Simulation summary

[HSE06 on r2SCAN geometries] amorphous InGaZnO4 of low density (5.53 g/cm³), O atom (bonded to 2 In and 1 Zn; 2.71 Å from the defect) at an O vacancy holding one H (charge -1; as H on metal; the missing O was bonded to 1 In and 2 Ga; nearest metals Ga at 1.6 Å, In at 2.1 Å, Ga at 2.5 Å, Zn at 3.4 Å and In at 3.5 Å) (remark: such values missed their lab check; a learned potential made the glass; metals trap two of the electrons, and in HSE06 such forms are almost never as stable as charge +1; includes a lasting rearrangement of the glass): oxygen-17 quadrupolar coupling C_Q = -3.98 MHz